Task: estimate the r2SCAN+rVV10 result for Ba2CaInTe5 in Cmc21.
Answer: free-carrier plasma frequency 1.28 eV, rms band velocity at the Fermi level 2.09 ×10⁵ m/s, bulk resistivity × electron mean free path 65.8 ×10⁻¹⁶ Ω m², min. plasma freq. 1.08 eV, max. plasma freq. 1.55 eV and resistivity–mean free path product along the best axis 45.0 ×10⁻¹⁶ Ω m²

Q: What does r2SCAN+rVV10 give for C6H12N2O2S in P-1?
A: The stiffness matrix element C44 is 8.3 GPa, the stiffness matrix element C55 is 13.2 GPa, the stiffness matrix element C66 is 8.2 GPa, the stiffness matrix element C14 is -1.1 GPa, the stiffness matrix element C15 is -0.3 GPa and the stiffness matrix element C16 is 1.9 GPa.

Task: estimate the r²SCAN result for CaRh6Sn3Si in P-6m2.
Answer: formation enthalpy -0.65 eV per atom

Task: estimate the r2SCAN+rVV10 result for BaAg6Te4 in Cm, #8.
Answer: conduction-band effective mass 0.11 m0

Task: estimate the r2SCAN+rVV10 result for MgIn4Bi3 in P-1.
Answer: worst-axis ρ_0λ 38.0 ×10⁻¹⁶ Ω m²

Q: What does r²SCAN give for TiCuSb in I4/mmm, #139?
A: The worst-axis ρ_0λ is 30.2 ×10⁻¹⁶ Ω m².

Task: estimate the r²SCAN result for LiYCu2As2 in P-3m1, #164.
Answer: lightness in the CIE L*a*b* color space 72, a* value 1, CIE 1976 b* coordinate 0.00 and chroma (C*_ab) 1

Q: What does r²SCAN give for Li2CeYSe4 in P2/m, #10?
A: The conduction-band effective mass at 4° from the c axis is 0.60 m0, the electron effective mass along b is 0.68 m0 and the electron effective mass m* along a direction tilted 4° from the reciprocal axis a* is 0.69 m0.

Q: What does r²SCAN give for Nb14MoSn in P4/mmm, #123?
A: The formation enthalpy is -0.04 eV per atom.

Task: estimate the r²SCAN result for CuAu8Si2 in Immm, #71.
Answer: worst-axis ρ_0λ 16.2 ×10⁻¹⁶ Ω m²

Q: What does r²SCAN give for TiTa2Sb in P42/mmc, #131?
A: The 3d orbital population per Ti atom (occupied states) is 3.0, the centroid of the occupied Ti 3d PDOS (E_F = 0) is -1.22 eV, the 5d orbital population per Ta atom (occupied states) is 4.2, the centroid of the occupied Ta 5d PDOS (E_F = 0) is -2.02 eV, the 5s orbital population per Sb atom (occupied states) is 1.4 and the centroid of the occupied Sb 5s PDOS (E_F = 0) is -10.85 eV.

Task: estimate the r2SCAN+rVV10 result for Ca3BiP in Pnma.
Answer: volume per atom 31.0 A^3/atom

Task: estimate the r2SCAN+rVV10 result for TlSrScCl6 in P-31c.
Answer: electron mass m* in the basal (ab) plane 4.0 m0 and electron effective mass m_e* along the c direction 2.8 m0

Task: estimate the r²SCAN result for ThNi2H2 in P6/mmm, #191 (remark: metallic, and in good metals electrons carry most of the heat).
Answer: κ_el at room temperature from the Wiedemann–Franz relation 41 W m-1 K-1, B/G ratio 5.04, longitudinal elastic wave velocity (v_l) 4.15 km s⁻¹, transverse sound velocity 1.65 km s⁻¹, average sound velocity 1.86 km s⁻¹, Θ_D 247 K and κ_min 0.82 W m-1 K-1

Q: What does r²SCAN give for Nb4InC2Bi in P-6m2, #187?
A: The Nb 4d projected DOS at the Fermi level (states/eV per Nb atom) is 0.63, the In 5s projected DOS at the Fermi level (states/eV per In atom) is 0.041, the In 5p projected DOS at the Fermi level (states/eV per In atom) is 0.14, the C 2p projected DOS at the Fermi level (states/eV per C atom) is 0.090, the Bi 6s projected DOS at the Fermi level (states/eV per Bi atom) is 0.030 and the Bi 6p projected DOS at the Fermi level (states/eV per Bi atom) is 0.31.

Task: estimate the r²SCAN result for Hf2TaZn6 in P6/mmm, #191.
Answer: interband contribution to ε_2 at 0.5 eV 33, interband contribution to ε_2 at 0.75 eV 28, interband contribution to ε_2 at 1 eV 23, interband contribution to ε_2 at 1.25 eV 22, interband contribution to ε_2 at 1.5 eV 21 and interband contribution to ε_2 at 2 eV 18